Calculated properties

compound  space group  case  theory  remark  result
LuCuSi  P63/mmc  r2SCAN-optimized geometry  DFT-r2SCAN  -  ballistic conductance per area (across the (0001) plane) 0.238 ×10¹⁵ S/m²; ballistic conductance per area (across the (10-10) plane) 0.336 ×10¹⁵ S/m²; ballistic conductance per area (across the (11-20) plane) 0.343 ×10¹⁵ S/m²; ballistic conductance per area (across the (10-11) plane) 0.327 ×10¹⁵ S/m²
(2×1)-O/W(110) with 1/2 ML of O at 3-fold sites  -  reaction aniline → NHPh* + H* (by N-H scission, with the H going to the surface's O), surface cell area 1.13 nm², p = 10 Pa  transition-state theory on rev-vdW-DF2//r²SCAN+rVV10  this method missed its lab check on sticking probabilities; the product can fall back, so it assumes a further step that takes 1 s; with estimated vibrations  log10 of the net rate per site in s⁻¹, ignoring competing reactions (150 °C) -7.5; log10 of the net rate per site in s⁻¹, ignoring competing reactions (250 °C) -8.8; log10 of the net rate per site in s⁻¹, ignoring competing reactions (350 °C) -9.7; log10 of the net rate per site in s⁻¹, ignoring competing reactions (450 °C) -10.3
reaction Co(tmeda)Cl2(g) + 3 SiH3CH3(g) → CoSi2(s) + tmeda(g) + SiCl2(g) + 3/2 C2H4(g) + 6 H2(g)  -  tmeda: tetramethylethylenediamine  ωB97M-V with measured sublimation enthalpies and rev-vdW-DF2's formation energy of the solid  this method missed its lab check  reaction enthalpy at 298 K 2.20 eV
interstitial H in amorphous In2O3  -  -  r²SCAN + transition-state theory  a learned potential made the glass; the activation energy is too high, to judge by measurements  standard deviation over samples of the activation energy of the defect's diffusivity (charge +1, 100 to 400 °C) 0.13 eV
Si-Si scission by HF(aq) (Si model cluster: Si(SiH3)3-SiH3)  -  3 additional explicit water molecules, 1 M etchant, associative mechanism  PBE0-D3(BJ)/SMD//B3LYP-D4  this method missed its lab check  Gibbs energy of the reactant complex relative to the separated reactants (25 °C) 32.2 kJ/mol; Gibbs energy of the first transition state relative to the separated reactants (Si-F forms, 25 °C) 135.5 kJ/mol; Gibbs energy of the intermediate relative to the separated reactants (adduct, 25 °C) 108.7 kJ/mol; Gibbs energy of the second transition state relative to the separated reactants (Si-Si breaks and 2 H transfers, 25 °C) 147.4 kJ/mol; Gibbs energy of the product complex relative to the separated reactants (25 °C) 8.0 kJ/mol
monoclinic HfO2  -  strontium–hydrogen defect pair (Sr_Hf–H_i), total magnetic moment 1 μB for q = -2 and 0 μB for q = -3  DFT-HSE06  one charge is never the lowest (negative U); the pair isn't bound at some charges  transition level above valence band (-2/-3) 2.82 eV; transition level below conduction band (-2/-3) 2.90 eV
InGaZnO4 (R3m) with Sb on 6.25% of the Zn sites (7.7×10²⁰ cm⁻³)  -  crystal with Ga and Zn in separate layers, periodic array of neutral dopants, at the undoped r2SCAN lattice, site symmetry m, no spin-orbit coupling  DFT-r2SCAN  not checked against measurements  theoretical band gap of the undoped host 1.746 eV
the gas-phase reaction Zr(NHtBu)(OMe)3 → Zr(NH2)(OMe)3 + Me2C=CH2  -  -  r²SCAN-D4//PBE0-D3(BJ)  not checked against measurements  activation enthalpy at 298 K (one step) 274.6 kJ/mol
amorphous SiO2 with 4.1 OH per nm²  -  reaction O-H* + Hf(NEtMe)4 → O-Hf(NEtMe)3* + HNEtMe (Hf(NEtMe)4 = tetrakis(ethylmethylamido)hafnium) at a full inhibitor layer of (dimethylamino)trimethylsilane (bound by SiMe3(NMe2) + H* → SiC3H9* + C2H7N; 2.8 per nm²), less one molecule per cell,, 1.45 nm² cell, gas at 10 Pa  transition-state theory on ωB97M-V//r²SCAN+rVV10  not checked against measurements; from a constrained structure, not a true saddle; one patch of a glass that a learned potential made; the slab has a lower form; with estimated vibrations  Arrhenius activation energy of the reaction from the adsorbed state (250 °C) 0.32 eV; log10 of the rate constant of the reaction from the adsorbed state in s⁻¹ (250 °C) 5.6; log10 of the reverse rate constant in s⁻¹ (250 °C) -2.6; log10 of the reaction probability per collision (250 °C) -6.9
wurtzite AlN co-doped with In (8.33% of cation sites) and Lu (8.33% of cation sites)  -  zero pressure, one Al40In4Lu4N48 SQS  DFT-HSE06  -  static permittivity perpendicular to c (at fixed strain) 8.43; static permittivity along c (at fixed strain) 10.13
amorphous indium zinc oxide with an atomic In:Zn ratio of 1:5  -  Zn atom (bonded to 4 O; 3.89 Å from the defect) at an O vacancy (charge +2; the missing O was bonded to 4 Zn; nearest metals Zn at 1.9 Å, Zn at 2.0 Å, Zn at 2.1 Å, Zn at 2.5 Å and Zn at 2.9 Å)  HSE06 on r²SCAN geometries  such values missed their lab check; a learned potential made the glass  quadrupole coupling C_Q of ⁶⁷Zn 22.8 MHz
an O vacancy with added 2 F near the interface of amorphous SiO2 on amorphous InGaZnO4 (model 2)  -  1.8 Å into the amorphous SiO2 from interface 2  DFT-HSE06  one site in one model  net spin moment (charge state 0) 0.00 μB
a-Si3N4 with 4.3 NH2/nm² and 4.3 NH/nm²  -  reaction C3H4F3S* → C3H3F3 + S* + H* at a full inhibitor layer of CF3C2H4SH (bound by CF3C2H4SH + NH2* → C3H4SF3* + NH3; 3.4 per nm²), slab cell with a surface area of 1.16 nm²  r²SCAN+rVV10  this method missed its lab check on layers' densities and losses; its edge-sharing tetrahedra may be unusually reactive; one patch of a glass that a learned potential made; the slab has a lower form  activation barrier 1.97 eV; reaction energy (to the adsorbed products) 1.08 eV; reaction energy (to the separated products) 1.60 eV; desorption energy of the gaseous product 0.51 eV
hydrogen-covered AlN(000-1)  -  reaction H* + H* → H2(g) (recombinative desorption) at two neighbouring top atoms (N-H and N-H), H adatoms at 0.75 per surface atom, 1.00 nm² cell  HSE06-D3(BJ)//r²SCAN+rVV10  not checked against measurements  reaction energy (to the separated products) 5.19 eV
ZnInGaO4  R3m  interstitial Pt  DFT-r2SCAN  -  distance from the Pt atom to its nearest neighbour, O (charge +4) 2.04 Å; distance from the Pt atom to its nearest neighbour, O (charge +2) 2.01 Å
a free-standing (011) film of 8 cation layers cut from polar orthorhombic (Pca21) Hf0.5Zr0.5O2  -  polar axis c, Hf and Zr in alternate planes, with 1 HF taken up on each face per 37 Å² cell  r²SCAN+rVV10  not checked against measurements; it may have no barrier to the lower form; sensitive to the arrangement of H; only metastable; the k-mesh can miss a band edge  ionisation energy (polarization's positive face) 6.43 eV; ionisation energy (polarization's negative face) 8.36 eV; electron affinity (polarization's positive face) 3.07 eV; electron affinity (polarization's negative face) 5.00 eV; theoretical band gap (counting any surface states) 3.36 eV
O* on Rh(110)  -  O at its most stable site, 1.6 atoms/nm²  r²SCAN+rVV10 on rescaled rev-vdW-DF2 geometries  the same calculation in rev-vdW-DF2 missed its lab check on pure metals  adsorption energy (O taken from gaseous H2O minus H2, negative if exothermic) 0.14 eV
elementary step cyclo[CH(SiH3)CHCHCHCH]* → c-C5H5* + SiH3* on the silicon-terminated tetragonal MoSi2(112) surface  -  -  harmonic transition-state theory on rev-vdW-DF2  this method missed its lab check on barriers; the surface itself rearranges; a much lower path may exist  log10 of the backward rate constant in s⁻¹ (300 °C, per site at unit coverages) -0.7
reaction MoCp2* + O* → Mo(Cp)* + cyclo[CH(O)CHCHCHCH]* on Mo(321)  -  -  r²SCAN+rVV10//rev-vdW-DF2  the same calculation in rev-vdW-DF2 missed its lab check; the barrier may be far too high, as the path may not begin at the reactant's lowest pose; only an estimate, as no saddle converged  activation barrier from the separately adsorbed reactants 3.11 eV
gas-phase dissociation FeCpCl(CO)⁺ → FeCpCl + CO⁺  -  -  ωB97M-V//ωB97X-D3(BJ)  not checked against measurements  dissociation energy at 0 K 6.83 eV
reaction of SiF2(NH2)(N(SiH3)2) with H2O in water to form SiF2(OH)(NH2) and SiH3(NHSiH3)  -  undissociated species, c = 1 mol/L, pure H2O as implicit solvent only  LC-ωPBE-D3(BJ)/SMD//B3LYP-D4  checked against only a few measurements  Gibbs energy of reaction at 25 °C -35.8 kJ/mol
amorphous gallium zinc oxide with an atomic Ga:Zn ratio of 1:1  -  O atom (neighbours Ga at 1.92 Å (which has 4 O), Ga at 1.96 Å (3 O), Zn at 1.97 Å (4 O), Zn at 2.07 Å (4 O); 3.31 Å from the defect) at an O vacancy (charge +1; the missing O was bonded to 2 Ga and 1 Zn; nearest metals Ga at 1.9 Å, Zn at 1.9 Å, Ga at 2.5 Å, Zn at 3.0 Å and Ga at 3.4 Å)  LAK on r²SCAN geometries  not checked against measurements; a learned potential made the glass; this form is never the stable one in HSE06  isotropic ¹⁷O hyperfine coupling -57.2 MHz; principal ¹⁷O hyperfine value (smallest in size) -46.8 MHz; principal ¹⁷O hyperfine value (middle in size) -46.9 MHz; principal ¹⁷O hyperfine value (largest in size) -77.8 MHz
vacant O site near the boundary between non-crystalline HfO2 and non-crystalline InGaZn4O7  -  d = 5.5 Å from interface 2 into a-HfO2, local coordination 4 × Hf, EF = EV (a-InGaZn4O7), μ ref. O2 molecule  DFT-r2SCAN  one site in one model; a nearby site is lower; a lower state of another sort isn't counted; not converged with the cell's size; a lower structure may be missing; not checked against measurements  formation energy (charge +2) 0.18 eV
wz-Ga0.75Sc0.25N with a cation-site Al concentration of 25%  -  zero stress, one Ga24Sc12Al12N48 special quasirandom structure (SQS), single-domain  r²SCAN+rVV10  not checked against measurements  piezoelectric constant e33 1.76 C/m²; piezoelectric constant e31 -0.58 C/m²; piezoelectric constant e15 -0.27 C/m²; piezoelectric constant e31,f of a clamped film -1.40 C/m²
CHOH adsorbed on Si-terminated ZrSi2(021) (axes c < a < b)  -  -  rev-vdW-DF2  this method missed its lab check  formation energy (against CH4(g), H2O(g) and H2(g)) 1.28 eV
TiSi2  Fddd  silicon vacancy, axes labelled so that c > b > a  RPBE  the same calculation in r2SCAN missed its lab check on diffusion in compounds  effective formation energy (stoichiometric crystal at 300 °C) 2.33 eV
Σ57 (774)[1-10] symmetric tilt grain boundary in bcc Ta  -  -  DFT-r2SCAN  this method missed its lab check  grain boundary energy 1.483 J/m²; excess volume per area 0.13 Å
amorphous Al2O3 with 7.2×10¹⁴ OH/cm²  -  reaction OH* + phenol → OPh* + H2O, slab cell with a surface area of 1.11 nm²  r²SCAN+rVV10  this method missed its lab check on barriers; one patch of a glass that a learned potential made; the slab has a lower form  transition-state energy (relative to the separated reactants) -0.48 eV
isolated system of one neutral selenium atom and one neutral cadmium atom  -  pair energy minus the sum of the isolated-atom energies, lowest state found  scalar-relativistic r²SCAN  not checked against measurements  interaction energy (1.3 Å apart) 45.32 eV; interaction energy (1.4 Å apart) 28.90 eV; interaction energy (1.5 Å apart) 18.23 eV; interaction energy (1.6 Å apart) 11.19 eV; interaction energy (1.8 Å apart) 3.458 eV; interaction energy (2 Å apart) 0.237 eV
gas-phase reaction Rh(EtCp)(CO)2 → Rh(EtCp)(CO) + CO  -  -  r²SCAN+rVV10//PBE0-D3(BJ)  not checked against measurements; a ground state's spin is unsure  reaction enthalpy at 298 K 250.5 kJ/mol
gaseous SiH(NMe2)3  -  name: tris(dimethylamino)silane (3DMAS)  r²SCAN-D4//ωB97X-D3(BJ)  not checked against measurements  vertical ionization energy 7.12 eV; adiabatic ionization energy 6.90 eV
Cu monomer on bare RuO2(110)  -  unreacted with the surface  RPBE  the same calculation in r2SCAN+rVV10 missed its lab check; the slab's magnetism may be an artefact  binding energy against the free atom (positive if bound) 1.71 eV